potassium bismuth ruthenium oxide (K₂BiRuO₆) (space group #225) / DFT-PBEsol / formation enthalpy -1.22 eV per atom